{"compound": "amorphous gallium zinc oxide with an atomic Ga:Zn ratio of 1:5", "system": "Ga atom (with a share of the trapped electrons; neighbours O at 1.86, 1.90 and 1.92 Å; nearest metal Ga at 2.55 Å; 1.46 Å from the defect) at an O vacancy (charge 0; the missing O was bonded to 2 Ga and 1 Zn; nearest metals Ga at 1.5 Å, Ga at 1.5 Å, Zn at 2.1 Å, Zn at 3.0 Å and Zn at 3.4 Å)", "method": "LAK ΔSCF on r2SCAN geometries", "remark": "not checked against measurements; a learned potential made the glass", "ΔBE(Ga 2p) relative to the Ga mean in the defect-free film [eV]": -0.13}